DFT results

[PBEsol ΔSCF on r2SCAN+rVV10 geometries] α-cristobalite SiO2(101) with 4.9 Q³ silanols/nm², N atom (in C4H13MoN2; bonded to 2 C and Mo; N-C 1.45 to 1.46 Å, N-Mo 1.89 Å) of the adsorbed product of the step O-Mo(NMe2)3* → O-MoH(NMe2)2* + MeN=CH2 (earlier: Mo(NMe2)4 binds at O-H and loses NMe2 as HNMe2), surface concentration Γ = 0.61 nm⁻² (remark: not checked against measurements; not fully relaxed in its magnetic state; the product may have lower forms): core-level N 1s binding-energy shift (relative to N bonded to 2 C and Mo in gaseous Mo(NMe2)4) = 1.48 eV
[HSE06 ΔSCF on r2SCAN+rVV10 geometries] hydroxyl-covered monoclinic HfO2(001) with a bridging OH density of 7.6 × 10¹⁴ cm⁻², N atom (in C6H18HfN3; bonded to 2 C and Hf, and to Hf of the surface) of the adsorbed product of the step O-H* + Hf(NMe2)4 → O-Hf(NMe2)3* + HNMe2, surface concentration Γ = 0.95 nm⁻² (remark: not checked against measurements; the product may have lower forms): N 1s binding energy shift relative to N bonded to 2 C and one Hf in gas-phase TDMAH = 0.06 eV